Simulation summary

| Compound | Case | Theory | Remark | Result |
|---|---|---|---|---|
| α-cristobalite SiO$_{2}$ (101) with silanol number α$_{OH}$ = 4.9 nm⁻² (single silanols) | O atom (in C3H8O2V; bonded to C and V; accepting an H bond from O) of the adsorbed product of the step O-VO(OiPr)2* → O-VHO(OiPr)* + Me2C=O (earlier: VO(OiPr)3 binds at O-H and loses OiPr as iPrOH), 0.61 nm⁻² coverage | PBEsol ΔSCF on r2SCAN+rVV10 geometries | not checked against measurements; the product may have lower forms | core-level O 1s binding-energy shift (relative to O bonded to C and V in gaseous VO(OiPr)3) 0.92 eV |
| In-Ga-Zn oxide (amorphous, 4:1:1 metal atomic ratio) | O atom (neighbours Ga at 1.86 Å (which has 4 O), Zn at 2.02 Å (4 O), In at 2.24 Å (5 O), In at 2.43 Å (6 O); 2.14 Å from the defect) at an O vacancy (charge +2; the missing O was bonded to 2 In and 1 Ga; nearest metals In at 2.0 Å, Ga at 2.1 Å, In at 2.7 Å, Zn at 3.1 Å and Ga at 3.1 Å) | r2SCAN ΔSCF | not checked against measurements; a learned potential made the glass; without the cell's charged background, about 0.2 eV higher per unit of positive charge | core-level O 1s binding-energy shift (relative to its element's mean in the defect-free film) 0.69 eV |